Simulation summary

* CoO2 (cobalt dioxide) (No. 166), two-dimensional structure, N = 2 layers: DFT (r2SCAN) net moment 0.33 μB per atom
* Si2Te2I (No. 2), two-dimensional structure, N = 2 layers: PBEsol+D3(BJ) ionization potential 4.53 eV
* PtRuP (No. 216): DFT (PBEsol) energy of formation -0.53 eV per atom
* Al5V4(001) (No. 139), slab thickness = 5.3 Å: v2-sregTM density of states within about 0.2 eV of the Fermi level 0.954 states/eV per atom
* Sc5AsTe5(100) (No. 12), slab thickness = 18.1 Å: DFT (LDA) (remark: doubtful: it includes the strain energy of another functional's geometry) surface energy 1.14 J/m²
* GaMo2C MAX phase (No. 194), bismuth substitutional on molybdenum, 1 of 16 replaced: r2SCAN+SOC (remark: doubtful: it includes the strain energy of another functional's geometry) substitution energy 4.68 eV
* SrLa2InN (P2/m), Pb substituting for In, 1 in 6: MS-B86bl density of states within about 0.4 eV of the Fermi level 0.487 states/eV per atom
* SrPSe3(110) (No. 14), slab thickness = 9.2 Å: HSE12 (remark: doubtful: it includes the strain energy of another functional's geometry) surface energy 0.54 J/m²
* AgAlTe2 (silver aluminum telluride) (No. 122), arsenic substitutional on silver, 1 of 8 replaced: hybrid DFT (HSE06) lattice constant a 6.434 Å, lattice constant c 12.03 Å, mean distance from the doped site to its 4 nearest neighbours 2.784 Å, change in volume per atom 0.962 %
* Pb2Ta2O7 (lead pyrotantalate) (No. 12): PBE0 theoretical band gap 4.85 eV
* GaRuZrSc(110) (No. 99), slab thickness = 6.9 Å: hybrid DFT (HSE06) (remark: doubtful: it includes the strain energy of another functional's geometry) surface energy 1.87 J/m²
* GaSc2YN (No. 123), neutral interstitial boron atom, 30-atom cell, μ_i = μ_i(pure element): DFT (PBEsol) defect formation energy 0.44 eV
* W3NbS7Se (No. 156), bromine substitutional on sulfur (site 6 of 7), 1 of 21 replaced: rev-vdW-DF2 density of states within about 0.4 eV of the Fermi level 0.296 states/eV per atom
* FeMoTi2 (No. 123): DFT (PBEsol) volume 13.9 Å³ per atom
* TaHf2C2N(11-20) (No. 156), slab thickness = 4.8 Å: HSE12s (remark: doubtful: it includes the strain energy of another functional's geometry) surface energy 3.67 J/m²
* YTaN2O (Pmc21), (010) surface, 18.4 Å film: r2SCAN+D3(BJ) (remark: doubtful: it includes the strain energy of another functional's geometry) surface energy 1.22 J/m²
* GaIn3S4 (No. 6), neutral indium vacancy (site 1 of 3), calculated in a cell of 32 atoms: AM05 net spin moment of the cell 0.998 μB, largest spin moment on one atom 0.318 μB
* Mo2CaO4 (No. 74): r2SCAN+rVV10 largest spin moment on one atom 1.646 μB
* Sn2Sr5 (No. 15): BEEF-vdW (remark: doubtful: it includes the strain energy of another functional's geometry) energy of formation -0.48 eV per atom
* Cu4PtRh(110) (No. 123), slab thickness = 7.7 Å: WC (remark: doubtful: it includes the strain energy of another functional's geometry) surface energy 2.06 J/m²
* InSc2YC (No. 123): HSEsol volume 19.9 Å³ per atom
* Rh3Pt5 (C2), neutral Pt vacancy (next to 8 Pt and 4 Rh), 32-atom cell: TM density of states within about 0.4 eV of the Fermi level 1.554 states/eV per atom
* Cs2AsF5(100) (No. 107), slab thickness = 9.9 Å: DFT (r2SCAN) mean distance to the nearest neighbour 2.188 Å, distance between the film's outermost nuclei 9.183 Å, shortest distance between two atoms 1.783 Å
* Ga3AlMg2S4Se4 (No. 1): hybrid DFT (HSE06) energy of mixing from MgGa2S2Se2 and MgAl2S2Se2 in the P1 structure 0.350 meV/atom